First-principles data

With r²SCAN, we obtain for neutral In on the Al site (site 2 of 3) in monoclinic In₃GaAl₃P₇ (indium gallium aluminum phosphide) [Cm, no. 8] (42 atoms per supercell) an average nearest-neighbor outward relaxation at the defect site of 0.141 Å and a maximum host-atom displacement of 0.148 Å. With r²SCAN, we obtain for a neutral Sn-on-Cu antisite in PdCuSn2 [P-3m1] (36-atom cell) an average nearest-neighbor outward relaxation at the defect site of 0.153 Å and a maximum host-atom displacement of 0.203 Å. Calculations on neutral Mg on the Zr site (site 2 of 2) in orthorhombic MgZr₃N (magnesium zirconium nitride) [Pmmm, no. 47] (30 atoms per supercell) with r²SCAN yield an average nearest-neighbor outward relaxation at the defect site of -0.073 Å and a maximum host-atom displacement of 0.077 Å. With r²SCAN, we obtain for a neutral Zn-on-Hg antisite (site 1 of 3) in CdHg3ZnSe5 [Imm2] (30-atom cell) an average nearest-neighbor outward relaxation at the defect site of -0.189 Å and a maximum host-atom displacement of 0.192 Å. With r²SCAN, we obtain for a neutral Si monovacancy (site 2 of 4) in monoclinic Sn₃Si₄ (tin silicide) [C2/m, no. 12] (42 atoms per supercell) an average nearest-neighbor outward relaxation at the defect site of -0.388 Å and a maximum host-atom displacement of 0.596 Å. Calculations on neutral Ag on the Cu site (site 2 of 2) in tetragonal AgCu₂I₄ (silver copper iodide) [I4̄, no. 82] (35 atoms per supercell) with r²SCAN yield an average nearest-neighbor outward relaxation at the defect site of 0.213 Å and a maximum host-atom displacement of 0.216 Å. Calculations on a neutral Mo vacancy in Mo2VO6 [P42/mnm] (36-atom cell) with r²SCAN yield an average nearest-neighbor outward relaxation at the defect site of 0.099 Å and a maximum host-atom displacement of 0.365 Å. Calculations on a neutral Pd vacancy (next to 1 Al, 2 In and 9 Pd) in Pd8InAl2 [P-1] (33-atom cell) with r²SCAN yield an average nearest-neighbor outward relaxation at the defect site of -0.037 Å and a maximum host-atom displacement of 0.184 Å. With r²SCAN, we obtain for a neutral W monovacancy (4-fold site) in tetragonal W₄C₃ (tungsten carbide) [I4/mmm, no. 139] (35 atoms per supercell) an average nearest-neighbor outward relaxation at the defect site of -0.069 Å and a maximum host-atom displacement of 0.187 Å. With r²SCAN, we obtain for neutral Sc on the Mn site in trigonal ScMnGe (scandium manganese germanide) [P31m, no. 157] (27 atoms per supercell) an average nearest-neighbor outward relaxation at the defect site of 0.054 Å and a maximum host-atom displacement of 0.113 Å. Calculations on neutral Ir on the Ni site (next to 4 Co, 4 Ir and 4 Ni) in tetragonal intermetallic MoIrCo₃Ni₃ [P4̄m2, no. 115] (32 atoms per supercell) with r²SCAN yield an average nearest-neighbor outward relaxation at the defect site of 0.028 Å and a maximum host-atom displacement of 0.045 Å. With r²SCAN, we obtain for a neutral Zr vacancy in Hf3Zr3PdSb2 [P31m] (27-atom cell) an average nearest-neighbor outward relaxation at the defect site of -0.019 Å and a maximum host-atom displacement of 0.080 Å. With PBEsol, we obtain for neutral Sb on the Mn site in tetragonal Mn₂Ni₉Sb (manganese nickel antimonide) [P4/mmm, no. 123] (48 atoms per supercell) an average nearest-neighbor outward relaxation at the defect site of 0.060 Å and a maximum host-atom displacement of 0.069 Å. Calculations on neutral Mg on the In site (site 1 of 2) in rhombohedral MgIn₂HfO₆ (magnesium indium hafnium oxide) [R3, no. 146] (40 atoms per supercell) with r²SCAN yield an average nearest-neighbor outward relaxation at the defect site of -0.035 Å and a maximum host-atom displacement of 0.073 Å. With HSE06, we obtain for a neutral Al monovacancy (site 1 of 3) in monoclinic ordered Sc₀.₁₂₅Ga₀.₅Al₀.₃₇₅N [Cm, no. 8] (32 atoms per supercell) (remark: doubtful: the cell, or its vacuum, may be too small for this result) an average nearest-neighbor outward relaxation at the defect site of 0.543 Å and a maximum host-atom displacement of 0.944 Å. With r²SCAN, we obtain for a neutral Ca-on-Ga antisite in CaAu6Ga2 [P-31m] (27-atom cell) an average nearest-neighbor outward relaxation at the defect site of 0.198 Å and a maximum host-atom displacement of 0.226 Å. With r²SCAN, we obtain for a neutral Zn monovacancy (site 3 of 4) in monoclinic intermetallic AgCu₄Zn₈ [C2/m, no. 12] (26 atoms per supercell) an average nearest-neighbor outward relaxation at the defect site of -0.065 Å and a maximum host-atom displacement of 0.215 Å. Calculations on a neutral Zr monovacancy in L12 zirconium trialuminide (32 atoms per supercell) with r²SCAN yield an average nearest-neighbor outward relaxation at the defect site of -0.071 Å and a maximum host-atom displacement of 0.071 Å. Calculations on a neutral Al monovacancy in hexagonal Hf₄ZnAlN₂ (hafnium zinc aluminum nitride) [P6̄m2, no. 187] (32 atoms per supercell) with r²SCAN yield an average nearest-neighbor outward relaxation at the defect site of -0.011 Å and a maximum host-atom displacement of 0.057 Å. With PBEsol, we obtain for a neutral N monovacancy (next to 1 Cr, 4 Nb and 1 Ta) in tetragonal Ta₂NbCr₅N₄ (tantalum niobium chromium nitride) [P4mm, no. 99] (48 atoms per supercell) (remark: doubtful) an average nearest-neighbor outward relaxation at the defect site of -0.020 Å and a maximum host-atom displacement of 0.068 Å. Calculations on neutral K on the Te site in monoclinic K₂PdTe₂ (potassium palladium telluride) [C2/m, no. 12] (35 atoms per supercell) with r²SCAN yield an average nearest-neighbor outward relaxation at the defect site of 0.114 Å and a maximum host-atom displacement of 0.405 Å. Calculations on a neutral Sb monovacancy (site 1 of 3) in monoclinic ordered In₀.₅Al₀.₅P₀.₂₅Sb₀.₇₅ [Pm, no. 6] (32 atoms per supercell) with r²SCAN yield an average nearest-neighbor outward relaxation at the defect site of -0.267 Å and a maximum host-atom displacement of 0.953 Å. With r²SCAN, we obtain for a neutral Se monovacancy (site 1 of 4) in monoclinic ordered Cd₀.₇₅Hg₀.₂₅Se [Pm, no. 6] (32 atoms per supercell) an average nearest-neighbor outward relaxation at the defect site of -0.176 Å and a maximum host-atom displacement of 1.673 Å. With r²SCAN, we obtain for neutral La on the Ca site in orthorhombic intermetallic CaLa₃Pt₂ [Pmc2₁, no. 26] (24 atoms per supercell) an average nearest-neighbor outward relaxation at the defect site of -0.079 Å and a maximum host-atom displacement of 0.143 Å. Calculations on a neutral Ni vacancy in V2CoNiSi2 [R-3m] (24-atom cell) with r²SCAN yield an average nearest-neighbor outward relaxation at the defect site of -0.187 Å and a maximum host-atom displacement of 0.351 Å. With HSE06, we obtain for a neutral O monovacancy (4-fold site) in tetragonal Zr₃PbO₈ (zirconium lead oxide) [I4̄2m, no. 121] (24 atoms per supercell) an average nearest-neighbor outward relaxation at the defect site of -0.103 Å and a maximum host-atom displacement of 0.480 Å. With r²SCAN, we obtain for a neutral Al monovacancy in monoclinic AlGaS₂Se [Cm, no. 8] (30 atoms per supercell) an average nearest-neighbor outward relaxation at the defect site of -0.252 Å and a maximum host-atom displacement of 1.164 Å. Calculations on a neutral Mo monovacancy (site 2 of 3) in triclinic Hf₂Ta₃Mo₃C₈ (hafnium tantalum molybdenum carbide) [P1, no. 1] (32 atoms per supercell) with r²SCAN yield an average nearest-neighbor outward relaxation at the defect site of 0.021 Å and a maximum host-atom displacement of 0.459 Å. Calculations on a neutral S monovacancy (site 4 of 6) in monoclinic TaW₂S₆ (tantalum tungsten sulfide) [Cm, no. 8] (27 atoms per supercell) with r²SCAN+D3(BJ) yield an average nearest-neighbor outward relaxation at the defect site of -0.034 Å and a maximum host-atom displacement of 0.094 Å. With r²SCAN, we obtain for neutral In on the Ga site (next to 2 P and 2 Sb) in monoclinic Ga₂InP₂Sb [Cm, no. 8] (36 atoms per supercell) an average nearest-neighbor outward relaxation at the defect site of 0.137 Å and a maximum host-atom displacement of 0.164 Å. Calculations on a neutral Zn monovacancy in hexagonal intermetallic CaZr₂Zn₆ [P6/mmm, no. 191] (27 atoms per supercell) with r²SCAN (remark: doubtful: the cell's symmetry or starting geometry may have kept it from a lower structure) yield an average nearest-neighbor outward relaxation at the defect site of 0.042 Å and a maximum host-atom displacement of 0.365 Å. With r²SCAN, we obtain for a neutral Ge monovacancy (site 5 of 5) in monoclinic ordered Sn₀.₂₅Ge₀.₆₂₅Si₀.₁₂₅ [Pm, no. 6] (32 atoms per supercell) an average nearest-neighbor outward relaxation at the defect site of -0.474 Å and a maximum host-atom displacement of 1.707 Å.